Computed values

* monoclinic YSc6N7 [C2/m, no. 12], +2% biaxial strain in the (010) plane: GGA-PBEsol longest center-to-vertex distance in the Y coordination polyhedron 2.372 Å, out-of-plane strain ε⊥ for the (010) orientation -0.896 %
* orthorhombic Y2TaNbO8 [C222, no. 21]: GGA-PBE longest center-to-vertex distance in the Y coordination polyhedron 2.165 Å
* monoclinic yttrium oxyorthogermanate [C2/c, no. 15], -1.2% biaxial strain in the (100) plane: GGA-PBEsol longest center-to-vertex distance in the Y coordination polyhedron 2.539 Å, out-of-plane strain ε⊥ for the (100) orientation 0.662 %
* CaYAl8 [Cmmm]: GGA-PBE longest center-to-vertex distance in the Y coordination polyhedron 3.557 Å
* orthorhombic Y2Fe5Ni5 [Amm2, no. 38], +1% biaxial strain in the (001) plane: GGA-PBE longest center-to-vertex distance in the Y coordination polyhedron 3.239 Å, out-of-plane strain ε⊥ for the (001) orientation -0.916 %
* orthorhombic yttrium orthoniobate [Cmmm, no. 65], at 5 GPa: GGA-PBE longest center-to-vertex distance in the Y coordination polyhedron 2.270 Å, ΔV/V -2.837 %
* monoclinic La3YO6 [Pm, no. 6], -0.5% biaxial strain in the (001) plane: r²SCAN longest center-to-vertex distance in the Y coordination polyhedron 2.250 Å, out-of-plane strain ε⊥ for the (001) orientation 0.617 %
* orthorhombic YSc3AlN5 [Imm2, no. 44], +1.2% biaxial strain in the (010) plane: r²SCAN longest center-to-vertex distance in the Y coordination polyhedron 2.409 Å, out-of-plane strain ε⊥ for the (010) orientation -0.738 %
* YSc2N3 [Immm]: GGA-PBE longest center-to-vertex distance in the Y coordination polyhedron 2.388 Å
* YAlO3 [Imma], -0.75% uniaxial strain along [001]: GGA-PBEsol longest center-to-vertex distance in the Y coordination polyhedron 2.322 Å, strain averaged over the two transverse directions 0.220 %
* orthorhombic YSc5N6 [Pmmm, no. 47], -0.8% biaxial strain in the (001) plane: r²SCAN longest center-to-vertex distance in the Y coordination polyhedron 2.365 Å, out-of-plane strain ε⊥ for the (001) orientation 0.383 %